Calculated properties

Task: estimate the LDA result for In substituting for Mg in MgHgO2 (R-3m) (1 in 13).
Answer: calculated widest band gap in the vicinity of the Fermi level 1.778 eV and calculated HOMO-LUMO energy gap ΔE_HL 0.000 eV

Task: estimate the r2SCAN result for the point defect H_O (site 1 of 3) in thortveitite-type calcium pyroarsenate (1/21 substitution) (remark: doubtful: the cell's symmetry or starting geometry may have kept it from a lower structure).
Answer: calculated widest band gap in the vicinity of the Fermi level 1.677 eV and calculated HOMO-LUMO energy gap ΔE_HL 0.567 eV

Q: What does r2SCAN+D3(BJ)-ATM give for As₂BaO₈Pt (C2/m)?
A: The calculated widest band gap in the vicinity of the Fermi level is 1.990 eV and the calculated HOMO-LUMO energy gap ΔE_HL is 1.990 eV.

Task: estimate the r2SCAN result for the neutral point defect Vac_Sn in K₂Se₃Sn (P1̄) (36-atom supercell).
Answer: calculated widest band gap in the vicinity of the Fermi level 1.590 eV and calculated HOMO-LUMO energy gap ΔE_HL 1.590 eV

Q: What does vdW-DF3-opt1 give for the neutral point defect Vac_In (site 2 of 6) in In₆S₂Se₃Te (Cm) (36-atom supercell)?
A: The calculated widest band gap in the vicinity of the Fermi level is 0.693 eV and the calculated HOMO-LUMO energy gap ΔE_HL is 0.000 eV.

Task: estimate the r2SCANh result for Ag₂O₄SiZn (Pc).
Answer: calculated widest band gap in the vicinity of the Fermi level 1.891 eV and calculated HOMO-LUMO energy gap ΔE_HL 1.891 eV

Task: estimate the LDA result for HfS₅Se₃Sn₃ (Cm).
Answer: calculated widest band gap in the vicinity of the Fermi level 0.245 eV and calculated HOMO-LUMO energy gap ΔE_HL 0.245 eV

Q: What does HSE06 give for the point defect S_O in O₆OsRa₂Y (Fm3̄m) (1/18 substitution) (remark: not the ground state)?
A: The calculated widest band gap in the vicinity of the Fermi level is 1.568 eV, the calculated HOMO-LUMO energy gap ΔE_HL is 1.568 eV, the net spin magnetic moment per cell is 9 μB and the largest atomic spin magnetic moment is 2.194 μB.